We ran PBE+D3(BJ) on a free-standing 2D crystal of CdCl2-type NiCl2 (3 layers) and found that its valence band maximum below the vacuum level is 6.54 eV.

When the (11-20) surface of InGaS3 (R3c) (6.4 Å film) is calculated with optB88-vdW, the valence band maximum below the vacuum level is 6.38 eV.

When tetragonal LaVO4 (110) (10.5 Å film) is calculated with DFT (PBEsol), the valence band maximum below the vacuum level is 7.20 eV.

When tetragonal AgGaS2 (110) (4.1 Å film) is calculated with DFT (PBE), the valence band maximum below the vacuum level is 6.29 eV.

We ran DFT (PBE) on BiSb3SeTe5 (010) (Cm) (8.5 Å film) and found that its valence band maximum below the vacuum level is 4.93 eV.

We ran DFT (r2SCAN) on the (001) surface of monoclinic HfO2 (P21/c) (7.8 Å film) (remark: doubtful: the cells may differ in a second way, such as a distortion that only some of them made, so their differences needn't come from the stated change) and found that its valence band maximum below the vacuum level is 7.54 eV.

When a free-standing 2D crystal of 2H-SnS2 (P-3m1) (4 layers) is calculated with rev-vdW-DF2, the valence band maximum below the vacuum level is 6.80 eV. Experiment gives SnS2 (P-3m1) an ionisation energy of 6.44 eV (single crystal, 300 K, slight surface contamination, possible band bending, XPS).

When CdHgZnTe3 (100) (Imm2) (9.0 Å film) is calculated with DFT (LDA), the valence band maximum below the vacuum level is 5.23 eV.

When ScAlO3 (11-20) (R3c) (7.6 Å film) is calculated with DFT (PBEsol), the valence band maximum below the vacuum level is 6.59 eV.

We ran DFT (PBEsol) on HgTe (110) (F-43m) (4.6 Å film) and found that its valence band maximum below the vacuum level is 5.00 eV. As measured, HgTe (F-43m) has an ionisation energy of 5.5 eV (photoelectric threshold).

When GaAlNP (11-20) (P3m1) (5.2 Å film) is calculated with HSEsol, the valence band maximum below the vacuum level is 5.90 eV.

We ran HSE06@PBE on a sheet of Sb2SeTe2 (R3m) (2 layers) (remark: doubtful) and found that its valence band maximum below the vacuum level is 5.33 eV.

We ran HSE06@PBE on YTaO4 (100) (I-4m2) (8.0 Å film) and found that its valence band maximum below the vacuum level is 7.79 eV.

When a free-standing 2D crystal of SnPbGe6S3Se5 is calculated with DFT (PBE) (remark: doubtful), the valence band maximum below the vacuum level is 4.66 eV.

When a free-standing 2D crystal of In4BrCl3 is calculated with DFT (PBEsol), the valence band maximum below the vacuum level is 5.01 eV.

When the (11-20) surface of PbSnTe2 (R-3m) (4.5 Å film) is calculated with DFT (PBE), the valence band maximum below the vacuum level is 4.70 eV.

When a free-standing 2D crystal of InS (P63/mmc) (1 layer) is calculated with DFT (LDA), the valence band maximum below the vacuum level is 6.60 eV.

We ran DFT (r2SCAN) on a sheet of Bi2OS2 and found that its valence band maximum below the vacuum level is 5.51 eV.

We ran DFT (LDA) on a sheet of CrSBr (Pmmn) (1 layer) and found that its valence band maximum below the vacuum level is 5.88 eV.

When CuPt-type InGaP2 (11-20) (8.1 Å film) is calculated with DFT (LDA), the valence band maximum below the vacuum level is 5.51 eV.

When 4H-Ge (0001) (6.6 Å film, hydrogen-capped) is calculated with DFT (PBEsol), the valence band maximum below the vacuum level is 4.59 eV.

When SnSiO4 (010) (Cmmm) (13.0 Å film) is calculated with DFT (PBE), the valence band maximum below the vacuum level is 7.26 eV.

When a free-standing 2D crystal of BiSb3TeSe5 is calculated with HSE06@PBE, the valence band maximum below the vacuum level is 5.64 eV.

We ran DFT (r2SCAN) on Al3NPAs (11-20) (P3m1) (7.3 Å film) and found that its valence band maximum below the vacuum level is 5.51 eV.